DFT results

## LaTlBr<sub>4</sub> (No. 15)
r²SCAN+rVV10 shifted to the HSE06 gap results
n (λ = 589 nm, E at 25° to c): 1.87
refractive index at 589 nm in a direction 48° from the a axis: 1.92
index of refraction for b-polarized light (589 nm): 1.96

## Al<sub>4</sub>Ru<sub>5</sub>Sc (No. 123)
r²SCAN results
V/N: 13.9 A^3/atom

## SnNi<sub>2</sub>Y (No. 225)
r²SCAN results
density of states at the Fermi energy including spin-orbit interaction: 0.71 per eV per atom

## Pd<sub>2</sub>BaAs<sub>2</sub> (No. 129)
r²SCAN results
bulk resistivity times mean free path along the axis where the product is largest: 126 ×10⁻¹⁶ Ω m²

## K<sub>4</sub>U<sub>3</sub>O<sub>16</sub>As<sub>2</sub> (No. 14)
r²SCAN shifted to the HSE06 gap results
energy at which direct absorption first reaches 1 per micrometre: 4.03 eV
calculated absorption edge offset above E<sub>g</sub>: 0.03 eV
energy at which direct absorption first reaches 10 per micrometre: 4.47 eV
absorption coefficient at 589 nm from direct transitions: 0.00 per μm
η<sub>max</sub> of an ideal 0.5 μm thick solar cell (direct transitions only): 0.0 %

## Tb<sub>10</sub>B<sub>2</sub>Br<sub>15</sub> (No. 2)
r²SCAN+rVV10 results
volume-specific absorption cross-section σ<sub>abs</sub>/V of a small sphere in H₂O (400–700 nm): 14 μm²/μm³
volume-specific absorption cross-section σ<sub>abs</sub>/V of a small sphere in H₂O (700–1350 nm): 8.5 μm²/μm³

## Zn<sub>3</sub>Sc<sub>2</sub>Ca (No. 123)
r²SCAN results
11 component of the elastic stiffness tensor in Voigt notation: 92.6 GPa
12 component of the elastic stiffness tensor in Voigt notation: 48.1 GPa
13 component of the elastic stiffness tensor in Voigt notation: 46.6 GPa
33 component of the elastic stiffness tensor in Voigt notation: 98.0 GPa
44 component of the elastic stiffness tensor in Voigt notation: 52.2 GPa
66 component of the elastic stiffness tensor in Voigt notation: 63.9 GPa

## MoP<sub>4</sub>O<sub>12</sub> (No. 2)
r²SCAN+U results
m*<sub>DOS</sub> (electrons): 24 m_e
effective density of states in the conduction band at 300 K: 3e+21 cm^-3
ΔE to next CB (same spin): 1.12 eV
hole DOS mass m<sub>dh</sub>: 23 m_e
effective density of states in the valence band at 300 K: 2.7e+21 cm^-3
VB1–VB2 splitting in the spin channel of the VBM: 0.28 eV

## ZnRh<sub>4</sub>Sc<sub>2</sub>Y (No. 166)
r²SCAN results
average net Bader charge per Y atom: 1.59 e
average net Bader charge per Sc atom: 1.57 e
average net Bader charge per Rh atom: -1.24 e
average net Bader charge per Zn atom: 0.22 e

## V<sub>6</sub>C<sub>3</sub>N (No. 146)
r²SCAN results
electric field gradient V<sub>zz</sub> at N: 0.48 ×10²¹ V/m²
N-site field-gradient asymmetry parameter: 0.00
N quadrupolar coupling magnitude: 0.236 MHz
frequency of the uppermost N NQR line: 0.177 MHz

## TaLaBa<sub>2</sub>O<sub>6</sub> (No. 14)
r²SCAN with spin–orbit coupling results
spin splitting ΔE<sub>VB</sub>: 0.00 meV
valence-band spin-splitting strength α<sub>v</sub>: 0.00 eV Å
spin splitting of the conduction band: 0.00 meV
conduction band spin splitting parameter α<sub>c</sub>: 0.00 eV Å

## MnNiO<sub>2</sub>F<sub>2</sub> (No. 13)
r²SCAN+U results
largest local spin moment inside an integration sphere: 2.51 Bohr magnetons